crystal; case; method; length of the newly formed Al–O bond in the product [Å]; length of the newly formed C–O bond in the product [Å]
α-cristobalite SiO2(101) surface with 4.9 single silanol groups/nm²; "reaction O-AlMe(OiPr)* + N2O → O-Al(OMe)(OiPr)* + N2 (oxidant's insertion; following O-H* + AlMe2(OiPr) → O-AlMe(OiPr)* + CH4; the grafted Al is bonded to one O and one OH of the surface), 1.63 nm² supercell"; r²SCAN+rVV10; 1.70; 1.41